Calculated properties

rutile O2Ti, rhodium at the titanium position, charge +2, spin 3/2, about C2 symmetry, nucleus: O with 1 Rh at 1.95 Å and 2 Ti at 1.96 to 1.99 Å, 1.95 Å from the atom with the most spin, mean of 2 alike; r²SCAN on HSE06 geometries (remark: the ground state is unsure); quadrupole coupling eQVzz/h of ¹⁷O -3.76 MHz; net spin on the atom (in its Voronoi cell) 0.130 electrons